Computed values

crystal & space group & case & method & remark & result \\
\hline
(V_O + H) complex near the interface of an amorphous Al2O3 layer on ZnO(11-20) & - & within ZnO, 0.5 Å from interface no. 1 & TASK & one site in one model; shallow levels aren't counted; the passivant doesn't stay bonded at the defect; its depth differs with its charge & stable charge state at the VBM of ZnO 3 e; stable charge state at the CBM of ZnO 1 e \\
wurtzite GaN & P63mc & Cl on N's site, charge +2 & PBEsol (partly with r2SCAN force constants) + T-matrix & not checked against measurements; the defect's scattering is probably a little low; a charged defect's resonance can depend on the cell's size & frequency of the lowest phonon-scattering resonance, sharp or broad, determined from scattering phase shifts 3.2 THz \\
isolated Sc atom on a suspended pristine InSe monolayer & - & - & RPBE on r2SCAN+rVV10 geometries & not checked against measurements & ΔE‡ for passage through the sheet, relative to the landing site 1.07 eV \\
Ta/N co-substituted polar orthorhombic Hf0.5Zr0.5O2, Ta at 12.5% of the cation sublattice and N at 6.25% of the anion sublattice & - & unstressed, one Hf14Zr14Ta4O60N4 special quasi-random structure, single-domain, long axis labelled 1, positive 3 along the polarization relative to the fluorite parent phase & r2SCAN+rVV10 & not checked against measurements & e33 piezoelectric coefficient -1.31 C/m²; e31 piezoelectric coefficient -1.89 C/m²; e32 piezoelectric coefficient -1.69 C/m²; e15 piezoelectric coefficient -0.34 C/m²; e24 piezoelectric coefficient 0.73 C/m² \\
SiC & No. 186 & mode I cleavage on (0001), 6H & r2SCAN & this method missed its lab check; may depend on the slab's thickness; leaves out plastic flow and lattice trapping & ideal brittle (Griffith) fracture toughness under mode I loading 1.87 MPa m^0.5 \\
an O vacancy near the interface of SiO2 on Si0.75Ge0.25(110) strained to Si & - & 3.4 Å into the amorphous SiO2 from interface 2, at a site bonded to 2 Si & TASK & one site in one model; shallow levels aren't counted & q (E_VBM ≤ EF ≤ E_CBM, Si0.75Ge0.25) 0.00 e \\
As in place of Si at the coincidence heterointerface of tetragonal MoSi2(110) and O-terminated trigonal α-quartz SiO2(0001) & - & 1 solute per 1.59 nm², 9:7 surface unit cell match, twist angle 19°, SiO2 strain 4.4% and 4% & RPBE & not checked against measurements; an idealized interface, with no sites tried inside the SiO2; the partner has distorted & energy change on moving the solute from a substitutional site in bulk MoSi2 to the most stable segregation site -1.00 eV \\
freestanding (001)-oriented film of θ-phase Al2O3 (C2/m, 6 cation layers thick) & - & indexed with a = 11.8 Å, b = 2.9 Å, c = 5.6 Å, (2×1) slab, each surface with 2 adsorbed H2O per 34 Å² & LDA on r2SCAN+rVV10 geometries & the same calculation in r2SCAN+rVV10 missed its lab check & total-energy change on adsorption per H2O added to the pristine slab (negative if stabilizing) -2.788 eV \\